Computed values

Formula  Symmetry  Case  Theory  Remark  Result  measured
TaNbN2  Imm2  (100) surface, 5.9 Å film  r2SCAN  doubtful: it includes the strain energy of another functional's geometry  surface energy per unit area 3.21 J/m2  -
Ni2Mn  No. 139  -  PBE  -  volume per atom 11.8 Å3/atom  -
AlGaNa2O4  No. 7  neutral antisite Al on the Ga sublattice, 32-atom simulation cell, with respect to the elemental phases  SevenNet-l3i5 (machine-learned potential)  -  formation enthalpy -2.88 eV  -
beta-tin(100) surface  -  17.3 Å slab  r²SCAN+SOC  doubtful: it includes the strain energy of another functional's geometry  surface energy per unit area 0.45 J/m2  Sn (I41/amd): mean surface energy 0.68 J/m² (at the melting point)
AlGaN2  No. 156  neutral Al monovacancy (site 1 of 3), 48-atom simulation cell  PBE+D4  doubtful: the moment doesn't fit the electron count, so bands are partly filled on this k-mesh  total spin magnetic moment of the cell 2.788 μB; largest local magnetic moment (spin contribution) 0.437 μB  -
NbPSe  No. 12  -  r2SCAN  doubtful: the average over energy may be far from the value at the Fermi level itself, and can even change the other way  density of states within about 0.4 eV of the Fermi energy 0.441 states/eV per atom  -
NbBSi2  No. 160  -  PBE  -  density of states within about 0.2 eV of the Fermi energy 0.406 states/eV per atom; Fermi velocity averaged over the Fermi surface 5.370 10⁵ m/s  -
wurtzite CdTe  P63mc  (10-10) surface, 4.0 Å film  PBE  -  valence band maximum below the vacuum level 5.38 eV  CdTe (F-43m): ionisation energy 5.9 eV (sum of gap and electron affinity)